Computed values

crystal; case; method; remark; lg(r_net / s⁻¹) per site, competing pathways excluded, T = 150 °C; lg(r_net / s⁻¹) per site, competing pathways excluded, T = 250 °C; lg(r_net / s⁻¹) per site, competing pathways excluded, T = 350 °C
amorphous SiO2 with 4.1 OH per nm²; "reaction O-[C3H9Si]* + InCp → O-In* + [C3H9Si]C5H5 (InCp = (cyclopentadienyl)indium) at a full inhibitor layer of (dimethylamino)trimethylsilane (bound by SiMe3(NMe2) + H* → SiC3H9* + C2H7N; 2.8 per nm²), less one molecule per cell,, 1.45 nm² cell, gas at 10 Pa"; transition-state theory on optB88-vdW//r2SCAN+rVV10; "not checked against measurements; one patch of a glass that a learned potential made; the slab has a lower form; with estimated vibrations"; -21.4; -17.2; -14.3